Computed values

We ran CCSD(T)//ωB97X-D3(BJ) on the gas-phase dissociative ionization e⁻ + CoO(OH)2 → Co(OH)2 + O⁺ + 2 e⁻ (remark: not checked against measurements; a large triples correction) and found that its thermochemical threshold energy at 0 K is 16.11 eV. We ran PBEsol + Landauer transport on the D513 Ni2Al3(11-20) / 7.4 Cl atoms per nm² / D513 Ni2Al3(11-20) junction (listed from the bottom up, close-packed rows parallel) (remark: the same calculation in r2SCAN missed its lab check on sharp joins of pure metals; an idealized interface; a lower structure may exist) and found that its specific resistance is 3.42 fΩ m², its mean electron reflection probability is 67.0 % and its Landauer conductance per area is 0.1956 ×10¹⁵ S/m². When the Ta + Re system (two neutral atoms in free space) (lowest electronic state found, classical scattering, repulsive part of the potential, Re projectile on a stationary Ta target, lab-frame energy) is calculated with scalar-relativistic r2SCAN (remark: not checked against measurements), the nuclear stopping cross section (at 203 eV) is 499 eV Å², the nuclear stopping cross section (at 609 eV) is 1040 eV Å², the nuclear stopping cross section (at 2029 eV) is 2140 eV Å² and the nuclear stopping cross section (at 6087 eV) is 3840 eV Å². When an N atom (bonded to 2 C and Al) of intact adsorbed Al(NMe2)3 on α-cristobalite SiO2(101) with 4.9 single silanols per nm² (coverage 0.61 per nm²) is calculated with r2SCAN+rVV10 (remark: at best metastable, as a reacted form is lower), the bond length N-C is 1.45 Å, the bond length N-Al is 1.81 Å and the height above the adsorbate-free surface's top heavy atom is 2.8 Å. We ran r2SCAN+rVV10 on the reaction [C5H7O2]* + HfI4 → I* + [C5H7O2]HfI3 at a full inhibitor layer of acetylacetone (enol) (bound by Hacac + NH2* → C5H7O2* + NH3; 3.4 per nm²), less one molecule per cell, on amorphous Si3N4 with 4.3 NH2 and 4.3 NH per nm² (1.16 nm² cell) (remark: one patch of a glass that a learned potential made; the slab has a lower form) and found that its reacting Hf-O distance at the transition state is 2.38 Å, its reacting I-Si distance at the transition state is 4.31 Å, its reacting Hf-I distance at the transition state is 2.78 Å and its reacting O-Si distance at the transition state is 2.65 Å. We ran hybrid DFT (HSE06) on La- and Ta-codoped o-HfO2 (Pca2₁), La at 3.12% and Ta at 3.12% of the cation sublattice (relaxed lattice parameters and positions (zero stress), one Hf30LaTaO64 SQS, no configurational averaging) (remark: not checked against measurements) and found that its lattice constant a is 5.261 Å, its lattice constant b is 5.052 Å and its lattice constant c is 5.079 Å. When SiBrCl2(ads) on Si-terminated TiSi2(111), C54 phase is calculated with RPBE//rev-vdW-DF2 (remark: the same calculation in rev-vdW-DF2 missed its lab check), the formation energy (against HCl(g), SiH4(g), HBr(g) and H2(g)) is -2.13 eV. We ran HSE06 on r2SCAN+rVV10 geometries on Y-doped wurtzite Al0.67Sc0.33N with Y on 8.33% of cation sites (ε = +3% (biaxial), (0001) film, Al28Sc16Y4N48 SQS supercell, collective wurtzite-to-wurtzite inversion via the layered-hexagonal geometry) and found that its calculated band gap (at the transition state) is 2.26 eV.